* amorphous HfO2 with 6.7 F per nm², surface F atom (bonded to 2 Hf, and to Hf of the adsorbate; 2.0 Å below the adsorbate-free surface's top heavy atom) beside intact adsorbed Hf(NMe2)4, coverage 0.84 per nm²: r²SCAN on r²SCAN+rVV10 geometries (remark: one small patch, and a learned potential made the glass; the surface is metastable, as it has a lower form) Bader charge of F (ground state) -0.79 e, Bader charge of F (with the core hole, counting its charge) -0.04 e